* half-Heusler TiPtGe (F-43m), -1% uniaxial strain along [001]: DFT-r2SCAN strain-induced change in total energy 0.726 meV/atom, tension-positive uniaxial stress -1.249 GPa
* YScIn2N4 (P4mm), +2% isotropic strain within the (001) plane: HISS (remark: without LO-TO splitting) highest-frequency Γ mode without LO–TO splitting 692 cm-1
* Y2Sc3N5 (R3m): DFT-r2SCAN enthalpy of formation -1.75 eV atom⁻¹
* Ag8Al (I4/mmm): GFN1-xTB (tight binding) (remark: without LO-TO splitting) highest-frequency Γ mode without LO–TO splitting 164 cm-1